Al2InP3 [No. 156], P(In)^0 defect, under -2.4% of biaxial strain in the (0001) plane ({111} on the underlying cubic axes), 24-atom cell / DFT-PBEsol / mean outward displacement of first-shell atoms from the defect site: -0.067 Å / max. displacement of host atoms: 0.141 Å
Ga3AsSb2 [I-4m2], (100) surface, 4.2 Å film / PBEsol+D3(BJ) / calculated energy band gap: 0.84 eV
Mg2O3Zn [No. 164] / PBE+D3(BJ) / calculated widest band gap in the vicinity of the Fermi level: 2.724 eV / calculated E_gap (HOMO-LUMO): 2.724 eV
ordered In0.8Al0.2As(11-20) slab [No. 160], 4.3 Å film / DFT-PBE / average nearest-neighbor distance: 2.566 Å / z_max − z_min of the slab's atomic positions: 2.811 Å / minimum interatomic distance: 2.424 Å
rhombohedral antimony selenide [No. 166] / r2SCAN+D3(BJ) (remark: doubtful: the k-points may have missed a band edge, or a crossing of bands) / calculated E_gap (HOMO-LUMO): 0.101 eV
C3Ge2Si4Sn [No. 156], V(Ge)^0 defect (4-fold site), 30-atom cell / DFT-r2SCAN / near-Fermi-level density of states (DOS, window half-width ≈ 0.4 eV): 0.142 states/eV per atom
ordered Mg0.5Zn0.5SiO3 [No. 23] / SevenNet-0 (machine-learned potential) / cell volume per atom: 14.4 Å3/atom
ordered Hf1.5Ti0.5CN [No. 99], S(N) defect (next to 2 Hf and 4 Ti), 1 in 8 / AM05 (remark: doubtful: it includes the strain energy of another functional's geometry) / substitution energy: 1.50 eV
CsI2Tl(10-10) slab [No. 164], 18.0 Å film / DFT-PBEsol (remark: doubtful: it includes the strain energy of another functional's geometry) / surface energy per unit area: 0.09 J/m²
Hf2Se6Zr [No. 164], V(Zr)^0 defect, 36-atom cell / PBE+D3(BJ) / mean outward displacement of first-shell atoms from the defect site: -0.098 Å / max. displacement of host atoms: 0.114 Å
B2Co3Ni [No. 65], Pt(Co) defect (site 3 of 3), 16.7% Pt / DFT (LDA) / near-Fermi-level density of states (DOS, window half-width ≈ 0.4 eV): 1.057 states/eV per atom / spin polarisation of the electronic states near the Fermi level: -27.47 % / total spin magnetic moment of the cell: 3.196 Bohr magnetons / maximum spin magnetic moment on a single atom: 0.748 Bohr magnetons
InN4Ti3 [No. 221], Ti(In)^0 defect, 32-atom cell / DFT-PBEsol / mean outward displacement of first-shell atoms from the defect site: -0.064 Å / max. displacement of host atoms: 0.086 Å
RuNi, (110) film, about 9 Å thick ({100} on the underlying cubic axes), with Fe for the outermost Ru / PW91 / net magnetization: 0.82 μ_B/atom
Al2CaPbSi(11-20) slab [No. 156], 6.5 Å film / PBE+D3(BJ) (remark: doubtful: the gap is so narrow that the bands may be crossed or inverted) / calculated smallest direct gap: 0.106 eV
Na2IrO3 [C2/m], Bi substituting for Ir, 25% Bi / DFT (LDA) / near-Fermi-level density of states (DOS, window half-width ≈ 0.4 eV): 0.412 states/eV per atom / spin polarisation of the electronic states near the Fermi level: -19.50 % / total spin magnetic moment of the cell: 1.744 Bohr magnetons / maximum spin magnetic moment on a single atom: 0.540 Bohr magnetons
2H-molybdenum disulfide [No. 194], V(Mo)^0 defect, under +1% of biaxial strain in the (0001) plane, 24-atom cell / vdW-DF2 (remark: doubtful: the moment doesn't fit the electron count, so bands are partly filled on this k-mesh) / total spin magnetic moment of the cell: 1.863 Bohr magnetons / maximum spin magnetic moment on a single atom: 0.268 Bohr magnetons